compound, symmetry, system, method, remark, result
Al3CuRh4, Pmmm, "Pt_Rh center (next to 8 Al and 6 Rh), 1 in 16", BEEF-vdW, -, density of states within about 0.4 eV of the Fermi level 0.379 states/eV per atom
Ca2LaAl9, C2/m, "neutral La interstitial, 36-atom cell", DFT-r2SCAN, -, density of states within about 0.4 eV of the Fermi level 0.410 states/eV per atom
C11b PdTi2, -, -, optB88-vdW, -, density of states within about 0.4 eV of the Fermi level 0.801 states/eV per atom
Co3Fe3Mn, Fmm2, "Pt_Fe center (site 1 of 3), 8.33% Pt", DFT-r2SCAN, -, density of states within about 0.4 eV of the Fermi level 0.686 states/eV per atom; spin polarisation near the Fermi level -26.73 %; net spin moment of the cell 63.98 μB; largest spin moment on one atom 2.921 μB
Mo3B2, P4/mbm, "Ge substituting for Mo (6-fold site), 4.17% Ge", r2SCAN+SOC, -, density of states within about 0.4 eV of the Fermi level 0.485 states/eV per atom
InSb2Se, -, two-dimensional crystal, DFT-r2SCAN, -, density of states within about 0.4 eV of the Fermi level 0.413 states/eV per atom
Sn3Zr5P, P6_3/mcm, "Cd_Sn center, 1 in 12", DFT-HSE06, -, density of states within about 0.4 eV of the Fermi level 0.452 states/eV per atom
ZrZnInAl, Pmmm, "Mg substituting for In, 1 in 8", DFT-r2SCAN, -, density of states within about 0.4 eV of the Fermi level 0.261 states/eV per atom
GaCu2Ni3, P-3m1, -, DFT-r2SCAN, -, density of states within about 0.4 eV of the Fermi level 0.473 states/eV per atom
Mg2FePd9, P4/mmm, -, DFT-r2SCAN, -, density of states within about 0.4 eV of the Fermi level 0.777 states/eV per atom; spin polarisation near the Fermi level -19.91 %; largest spin moment on one atom 3.548 μB
ZnTi8Sb2, P-1, "Va_Ti^0 center (site 3 of 4), 33-atom cell", optB88-vdW, "doubtful: the average over energy may be far from the value at the Fermi level itself, and can even change the other way", density of states within about 0.4 eV of the Fermi level 1.200 states/eV per atom
Cd2Zn2Y2Mg, C2/m, -, DFT-r2SCAN, -, density of states within about 0.4 eV of the Fermi level 0.550 states/eV per atom; shear modulus (Hill average) 28.08 GPa; Young's modulus (Hill average) 73.48 GPa; energy of mixing from MgY2Zn4 and MgY2Cd4 in the C2/m structure -0.817 meV/atom; Poisson's ratio (Hill average) 0.308; longitudinal speed of sound in a polycrystal 4.110 km/s
antiperovskite InNi3N, -, "P_N center, 25% P", vdW-DF-cx, -, density of states within about 0.4 eV of the Fermi level 0.469 states/eV per atom
Al7Ag, Fm-3m, -, r2SCAN+SOC, -, density of states within about 0.4 eV of the Fermi level 0.326 states/eV per atom
Sn5Ge8Si, Imm2, "P_Ge center (site 6 of 8), 1 in 16", DFT-PBEsol, -, density of states within about 0.4 eV of the Fermi level 0.155 states/eV per atom
ScGe2BiSe5, P3m1, "Li_Ge center (site 2 of 2), 1 in 8", DFT (LDA), -, density of states within about 0.4 eV of the Fermi level 0.175 states/eV per atom
LaSnSe, P4/nmm, "neutral Se-on-Sn antisite, 24-atom cell", rev-vdW-DF2, -, density of states within about 0.4 eV of the Fermi level 0.484 states/eV per atom
CaTi2O4, Cmcm, "V substituting for Ti, 1 in 12", DFT-PBEsol, -, density of states within about 0.4 eV of the Fermi level 0.398 states/eV per atom; spin polarisation near the Fermi level -4.48 %; net spin moment of the cell 1.05 μB; largest spin moment on one atom 1.448 μB
TaW3S5Se3, P1, "neutral Se vacancy (site 1 of 3), 24-atom cell", optB88-vdW, -, density of states within about 0.4 eV of the Fermi level 0.330 states/eV per atom
Sn4CuPd, Fmmm, "Va_Pd^0 center, 24-atom cell", optB88-vdW, -, density of states within about 0.4 eV of the Fermi level 0.431 states/eV per atom
Al2Ta3Zr3C4, P3m1, -, OFR2, -, density of states within about 0.4 eV of the Fermi level 0.321 states/eV per atom
In (indium metal), I4/mmm, -, DFT-r2SCAN, -, density of states within about 0.4 eV of the Fermi level 0.480 states/eV per atom
NiZr2Ge2, C2/m, "Fe_Ni center, 1 in 6", DFT-PBEsol, -, density of states within about 0.4 eV of the Fermi level 0.559 states/eV per atom
W2TaHf5C8, P2/m, -, HISS+SOC, -, density of states within about 0.4 eV of the Fermi level 0.195 states/eV per atom